Calculated properties

r2SCAN+rVV10 predicts that (Ca, Ge)-codoped w-GaN with Ca on 4.17% and Ge on 4.17% of cation sites (stress-free, one quasi-random Ga44Ca2Ge2N48 cell) has an effective coordination number of N of 3.9 and a mean bond length of N of 1.946 Å.

ωB97X-D3(BJ) predicts that the formation of Ru(CH2CHCHCH2)(C2H5)I(CO)2 from Ru(CH2CHCHCH2)(CO)2 and CH3CH2I by gas-phase oxidative addition has an activation entropy at 298 K and 1 bar (from separated reactants, singlet path) of -191.4 J/(mol K) and a zero-point contribution to the activation enthalpy (from separated reactants, singlet path) of 1.1 kJ/mol.

ωB97M-V//r2SCAN+rVV10 gives the etch step (*Si)2(*SiH)Si(OH) + HF(g) + H2O(g) → (*Si)2SiF(OH) + *SiH2 + H2O(g) (HF breaking the Si-Si dimer bond, with H2O as the proton's relay) on silicon (100)-(2×1) whose dimers each hold one OH and one hydrogen, with all OH on the same side of the row (1.18 nm² cell) (remark: not checked against measurements; the surface is metastable, as it has a lower form) a co-adsorption energy of both molecules before reaction (negative if bound) of -1.37 eV.

r2SCAN meta-GGA predicts that Ti at the Hf position paired with a H interstitial defect in orthorhombic HfO2 (hafnium dioxide) [Pca2_1] (charge 0, C1 symmetry, local vibrational mode: the 2nd highest of 3, a bend or wag of H across its bond to O) has a harmonic wavenumber of 895 cm-1 and a harmonic wavenumber (¹⁸O in place of ¹⁶O at an O 0.97 Å from the defect's H) of 894 cm-1.

r2SCAN meta-GGA gives C on N's site next to Y on Al's site in wurtzite AlN [P63mc] (in its lowest form at each charge) (remark: not checked against measurements) a relaxation volume (charge +3, Fermi level at the valence band top) of 19.1 Å³, a relaxation volume (charge +3, Fermi level at the conduction band bottom) of 39.4 Å³, a slope of the formation energy with tensile biaxial strain in the (001) plane (charge +3, Fermi level at the valence band top) of -222 meV/%, a slope of the formation energy with tensile strain under uniaxial stress along [100] (charge +3, Fermi level at the valence band top, minimum over orientations) of -113 meV/% and a slope of the formation energy with tensile strain under uniaxial stress along [100] (charge +3, Fermi level at the valence band top, maximum over orientations) of -41 meV/%.

RPBE//r2SCAN+rVV10 gives the removal of one surface atom as Ir(g) on initially bare Ir(100), after adsorbing 0.9 O per nm² (1.18 nm² cell) (remark: not checked against measurements; an upper bound) a removal energy (at the easiest site found, with any ligands taken from the surface) of 7.27 eV.

HSE06 hybrid DFT gives Sb at the Ga position in zincblende gallium(III) phosphide (net spin 0 μB at charge 0 and 1 μB at charge -1) (remark: such values missed their lab check) a relaxation energy (charge 0, from the geometry of charge -1) of 0.27 eV, a Huang Rhys factor (charge 0, from the geometry of charge -1) of 18, an effective phonon energy (charge 0, along the 0/-1 configuration coordinate) of 14 meV, an effective phonon energy (charge -1, along the 0/-1 configuration coordinate) of 10 meV and an emission width at 0 K (hole capture at charge -1) of 0.11 eV.

r2SCAN meta-GGA gives crystalline GaAlAs2 (P-4m2) with 6.8×10²⁰ cm⁻³ of Mg impurities at 6.25% Al-site occupancy (ordered alloy, periodic array of neutral dopants, at the undoped r2SCAN lattice, site symmetry -42m) (remark: not checked against measurements) a mean nearest-neighbor distance of Mg of 2.542 Å, a displacement of Mg from the lattice site of 0.00 Å and a mean nearest-neighbor distance of the replaced atom in the undoped host of 2.454 Å.

r2SCAN+rVV10//rev-vdW-DF2 predicts that the decomposition of chemisorbed or physisorbed AlH(CH3)Cl to surface-bound AlH(CH3) and Cl on Al/Ru-terminated RuAl(110) (remark: this method puts whole depositions too far uphill; the slab's lower magnetic state isn't used) has a reaction energy (each species adsorbed separately) of -0.20 eV.

HSE06 hybrid DFT gives an O vacancy in amorphous In-Sn-Zn oxide (In:Sn:Zn = 4:1:1) (mean over 3 sites with 1 In + 1 Sn + 1 Zn around the O site, Fermi level at the conduction band minimum, against ½O2) (remark: a learned potential made the glass; not checked against measurements) a formation energy (charge +2) of 2.53 eV.

r2SCAN with half a core hole gives an O atom (of a hydroxyl; neighbours In at 2.17 Å (which has 5 O), In at 2.19 Å (6 O); H at 0.991 Å; 0.99 Å from the defect) at interstitial H (charge +1; as a hydroxyl; nearest metals In at 2.4 Å, In at 2.7 Å, In at 2.8 Å, In at 2.9 Å and In at 3.3 Å) in a-In-Zn-O (cation ratio In:Zn = 2:1) (1 eV broadening, energy scale calibrated to ZnO's measured peak) (remark: such values missed their lab check; a learned potential made the glass) an onset of the O K-edge absorption (where the cross-section reaches 0.25 Mb) of 532.99 eV, a centroid of the O K-edge absorption (over 528 to 548 eV) of 539.88 eV, a peak energy of the O K-edge absorption (1st of 2 peaks) of 538.0 eV and a peak energy of the O K-edge absorption (2nd of 2 peaks) of 540.3 eV.

harmonic transition-state theory on r2SCAN+rVV10//rev-vdW-DF2 predicts that the reaction Rh(acac)(cod)* → Rh(cyclo[CH2CH2CHCHCH2CHCHCH])(acac)* + H* on Rh(111) precovered with 4.5 C2H5 per nm² (1.57 nm² cell, acac: acetylacetonate, cod: 1,5-cyclooctadiene) (remark: the same calculation in rev-vdW-DF2 missed its lab check on clean surfaces' barriers; any barrier to entering the layer is left out; the slab's lower magnetic state isn't used; may be too fast, as any rise to the separated fragments isn't counted) has a log10 of the reaction probability per collision from the gas (300 °C, if the layer doesn't block it) of -2.5.

rev-vdW-DF2 predicts that an ordered monolayer of the thiol C11H25NS (R-SH → RS* + ½ H2, R = 11-aminoundecyl) on bare Al(111) (4.15 molecules per nm², 2 per cell) (remark: this kind of calculation missed its lab check) has a monolayer thickness (from the uncoated surface's top atom to the molecules', not counting H) of 13.3 Å.

harmonic transition-state theory on optB88-vdW//rev-vdW-DF2 predicts that the reaction Mo(C6H6)(CO)3* + O* → Mo(CO)3* + cyclo[CH(O)CHCHCHCHCH]* on Mo(110) precovered with 9.1 O per nm² (1.75 nm² cell) (remark: the same calculation in rev-vdW-DF2 missed its lab check on clean surfaces' barriers; the path's real top is probably higher; only an estimate, as no saddle converged; may be too fast, as any rise to the separated fragments isn't counted) has a log10 of the forward rate constant in s⁻¹ (200 °C, per site at unit coverages) of -32.3, a log10 of the forward rate constant in s⁻¹ (300 °C, per site at unit coverages) of -24.4 and a log10 of the forward rate constant in s⁻¹ (400 °C, per site at unit coverages) of -18.8.

rev-vdW-DF2 gives the SiHOCH(CH3)2 adsorbate on the Si/Ti-terminated Ti5Si3(0001) facet (remark: the program warned about an electronic state) a shortest bond from adsorbate O to surface Ti of 2.03 Å, a shortest bond from adsorbate Si to surface Ti of 2.46 Å, a shortest bond from adsorbate H to surface Ti of 2.00 Å, a C-C bond length within the adsorbate of 1.52 Å, a C-O bond length within the adsorbate of 1.46 Å and a O-Si bond length within the adsorbate of 1.78 Å.

RPBE at r2SCAN's lattice predicts that B at the Mg position paired with a vacancy on the O sublattice in cubic MgO (magnesia) [Fm-3m] (charge +2, Cs symmetry, local vibrational mode: the 2nd highest of 4) (remark: its lab check passed, but had no case like this) has a harmonic wavenumber of 1114 cm-1.